MACE-MPA-0 (machine-learned potential) run on TaNi5 (Cmmm), lattice parameters set to VNi5 values (remark: without LO-TO splitting) finished: maximum zone-center phonon frequency (no LO-TO splitting) = 288 cm^-1
HSE06+D3(BJ) run on AlGa3S4F4 (P3m1) finished: lowest optical-branch frequency at the BZ center (negative for an imaginary mode) = 73.23 cm^-1
HSE06 hybrid DFT run on BaMg2SeS2 (Immm), uniaxially strained by -3% along [001] finished: computed min. direct gap = 2.886 eV
MACE-MPA-0 (machine-learned potential) run on LaYO2H2 (P-4m2) finished: volume per atom = 13.5 A^3/atom
MACE-MPA-0 (machine-learned potential) run on InGa2AuAs4 (Pmm2) finished: volume per atom = 25.6 A^3/atom
DFT (PBEsol) run on high-pressure hexagonal Li2CO3 finished: lowest optical-branch frequency at the BZ center (negative for an imaginary mode) = 147.9 cm^-1
DFT (PBEsol) run on ordered Rb0.5Na0.5SnCl3 (R3), lattice parameters set to KNaSn2Cl6 values (remark: without LO-TO splitting) finished: maximum zone-center phonon frequency (no LO-TO splitting) = 242 cm^-1
PET-OMat-S (machine-learned potential) run on ordered Ag3AuTe1.5Se0.5 (R3) finished: bulk modulus K = 42 GPa